Formula	Symmetry	System	Method	Theoretical energy band gap [eV]
M'-lutetium tantalate	No. 13	under 5 GPa	r2SCAN	4.50
Sc3TlB	No. 221	under 6 GPa	r²SCAN+rVV10	0.00